[r2SCAN] Sc/F co-substituted polar orthorhombic ZrO2, Sc at 3.12% of the cation sublattice and F at 1.56% of the anion sublattice, stress-free, one SQS (Zr31ScO63F), homogeneous switching, polar layers become spacers and spacers become polar (remark: not checked against measurements; another path to the same state is lower): barrier height for polarization switching = 83.6 meV per formula unit
[LDA] polar orthorhombic (Pca21) ZrO2 with Y on 12.5% of the cation sites and Ta on 12.5% of the cation sites, cell relaxed to zero stress, single Zr24Y4Ta4O64 SQS, lowest-energy polarization inversion path found with no imposed uniformity, 32 f.u. (remark: not checked against measurements): barrier height for polarization switching = 20.1 meV per formula unit
[r2SCAN] Ga/F co-substituted polar orthorhombic Hf0.5Zr0.5O2, Ga at 6.25% of the cation sublattice and F at 3.12% of the anion sublattice, cell relaxed to zero stress, single Hf15Zr15Ga2O62F2 SQS, all units switched together via the tetragonal structure (remark: not checked against measurements; the tetragonal structure is distorted): barrier height for polarization switching = 48.3 meV per formula unit, E_reversed − E_initial (dopants fixed in place) = 23.3 meV per formula unit, c-axis spontaneous polarization, half the polarization change on switching = 43.8 μC/cm2
[LDA] polar Pca2₁ Hf0.5Zr0.5O2 containing Yb on 6.25% of cation sites together with compensating O-site vacancies on 1.56% of O sites, cell relaxed to zero stress, single Hf15Zr15Yb2O63 SQS, lowest-energy polarization inversion path found with no imposed uniformity, 32 f.u. (remark: not checked against measurements): barrier height for polarization switching = 34.0 meV per formula unit
[r2SCAN] polar Pca2₁ Hf0.5Zr0.5O2 containing Fe on 18.8% of cation sites together with compensating O-site vacancies on 4.69% of O sites, stress-free, one SQS (Hf13Zr13Fe6O61), homogeneous switching, polar layers become spacers and spacers become polar (remark: not checked against measurements; an electronic state is unsure): barrier height for polarization switching = 53.3 meV per formula unit, E_reversed − E_initial (dopants fixed in place) = 37.3 meV per formula unit, c-axis spontaneous polarization, half the polarization change on switching = 39.2 μC/cm2
[r2SCAN+rVV10] Ge-doped polar orthorhombic (Pca2_1) Hf0.5Zr0.5O2 with Ge on 6.25% of the cation sites and uncompensated vacancies on 1.56% of the O sites, cell relaxed to zero stress, single Hf15Zr15Ge2O63 SQS, all units switched together via the tetragonal structure (remark: not checked against measurements; the tetragonal structure is distorted): barrier height for polarization switching = 37.0 meV per formula unit, E_reversed − E_initial (dopants fixed in place) = 23.1 meV per formula unit, c-axis spontaneous polarization, half the polarization change on switching = 43.8 μC/cm2
[PBEsol] wurtzite AlN with Yb on 16.7% of the cation sites, stress-free, one quasi-random Al40Yb8N48 cell, uniform polarization reversal through the layered hexagonal structure (remark: not checked against measurements): barrier height for polarization switching = 172.7 meV per formula unit, E_reversed − E_initial (dopants fixed in place) = 3.0 meV per formula unit, c-axis spontaneous polarization, half the polarization change on switching = 120.1 μC/cm2
[r2SCAN] polar Pca2₁ Hf0.5Zr0.5O2 containing Sm on 6.25% of cation sites together with compensating O-site vacancies on 1.56% of O sites, stress-free, one Hf15Zr15Sm2O63 SQS, homogeneous ferroelectric reversal, oxygen shifting across the cation planes via the Pbcm phase (remark: not checked against measurements): barrier height for polarization switching = 151.0 meV per formula unit, E_reversed − E_initial (dopants fixed in place) = 4.6 meV per formula unit, c-axis spontaneous polarization, half the polarization change on switching = 67.3 μC/cm2
[r2SCAN+rVV10] polar orthorhombic (Pca21) Hf0.5Zr0.5O2 with Al on 6.25% of the cation sites, Ce on 3.12% of the cation sites and compensating vacancies on 1.56% of the O sites, stress-free, one quasi-random Zr15Hf14Al2CeO63 cell, lowest unconstrained path found for polarization reversal in 32 formula units (remark: not checked against measurements): barrier height for polarization switching = 26.6 meV per formula unit
[LDA] wurtzite GaN with 45.8% Sc on the cation sublattice, cell relaxed to zero stress, single Ga26Sc22N48 SQS, lowest-energy polarization inversion path found with no imposed uniformity, 48 f.u. (remark: not checked against measurements): barrier height for polarization switching = 64.7 meV per formula unit
[r2SCAN] wurtzite AlN with 25% Er on the cation sublattice, 0 GPa, one Al36Er12N48 quasirandom supercell, spatially uniform +P to −P switching through P6_3/mmc (remark: not checked against measurements): barrier height for polarization switching = 234.7 meV per formula unit, E_reversed − E_initial (dopants fixed in place) = 9.6 meV per formula unit, c-axis spontaneous polarization, half the polarization change on switching = 113.7 μC/cm2
[PBEsol] polar Pca2₁ Hf0.5Zr0.5O2 containing Gd on 6.25% of cation sites together with compensating O-site vacancies on 1.56% of O sites, uniform cation-plane-crossing switching path through Pbcm (oxygen crosses), (111) film, ε_biax = -3%, one quasirandom Hf15Zr15Gd2O63 cell (remark: not checked against measurements): barrier height for polarization switching = 113.3 meV per formula unit, E_reversed − E_initial (dopants fixed in place) = 11.3 meV per formula unit, c-axis spontaneous polarization, half the polarization change on switching = 62.6 μC/cm2